Task: estimate the r²SCAN+U result for Ba2FeCmO6 (Fm-3m).
Answer: computed full band gap of the gapped spin channel 2.68 eV

Q: What does r2SCAN give for MgPa8S17 (C2/m)?
A: The computed full band gap of the gapped spin channel is 2.00 eV.

Q: What does r2SCAN give for Ba3U4N9 (R-3m)?
A: The computed full band gap of the gapped spin channel is 0.86 eV.

Task: estimate the r²SCAN+rVV10 result for MnIn2AlSe6 (C2/c).
Answer: computed full band gap of the gapped spin channel 0.97 eV

Task: estimate the r²SCAN+U result for Cu6CoF12 (P-1).
Answer: computed full band gap of the gapped spin channel 3.22 eV

Q: What does r²SCAN+U give for Ca3Fe2O7 (Cmc2_1)?
A: The computed full band gap of the gapped spin channel is 1.70 eV.

Q: What does r²SCAN+U give for CsNi(CO3)2 (C2/c)?
A: The computed full band gap of the gapped spin channel is 3.88 eV.

Q: What does r²SCAN+U give for Co3Rh4O12 (Im-3)?
A: The computed full band gap of the gapped spin channel is 0.67 eV.

Task: estimate the r2SCAN result for Sc2Rh2O7 (Fd-3m).
Answer: computed full band gap of the gapped spin channel 2.25 eV

Task: estimate the r2SCAN result for Y11Ir5O28 (P1).
Answer: computed full band gap of the gapped spin channel 0.32 eV

Task: estimate the r2SCAN result for CeCrP2N6 (C2/c).
Answer: computed full band gap of the gapped spin channel 1.53 eV

Q: What does r²SCAN+U give for CuCrTeO6 (P4_2nm)?
A: The computed full band gap of the gapped spin channel is 3.07 eV.